DFT results

* RnF3 (P21/c, #14): rVV10 effective mass of electrons 1.32 mₑ
* YTaN2O (Pmc21, #26), P = 5 GPa: SOGGA effective mass of electrons 0.93 mₑ
* CCl3F3Si (C2/m), +2.4% uniaxial strain along [100]: r2SCAN+D3(BJ)-ATM (remark: doubtful) effective mass of electrons 2.14 mₑ
* C8H18N2O4 (C2/m, #12), P = 1 GPa: vdW-DF effective mass of electrons 3.08 mₑ
* PbMg5Se6 (C2/m, #12): r2SCAN effective mass of electrons 0.41 mₑ
* Cd3SnTe3S (Cm, #8): r2SCAN effective mass of electrons 0.34 mₑ
* germanium disulfide (GeS2) (P21/c, #14): rev-vdW-DF2 effective mass of electrons 0.66 mₑ
* sulfur (S) (Cmme, #67): r2SCAN+D3(BJ)+SOC effective mass of electrons 0.26 mₑ